Computed values

- w-aluminum nitride, nearest-neighbor V_{N}–Ca_{Al} pair, charge -1, spin 1/2, about C1 symmetry, nucleus: N with 4 Al at 1.88 Å, 1.88 Å from the atom with the most spin: r²SCAN on HSE06 geometries (remark: in a test radical the isotropic part was over 25% off the all-electron value) ¹⁴N isotropic hyperfine coupling constant 17.2 MHz, dipolar hyperfine coupling T of ¹⁴N (A∥ = A_iso + 2T) 1.74 MHz